Compound; Space group; Case; Method; Result
Ba3Ni2O6; I4/mmm; (101) surface, 3.8 Å film; PBEsol; theoretical band gap 0.0 eV
monoclinic AsCu3S3Se; Cm, monoclinic; cadmium-for-copper substitution (Cd_Cu) (site 1 of 2), 1 in 12; PBEsol; average DOS within approximately ±0.4 eV of the Fermi level 0.319 states/eV per atom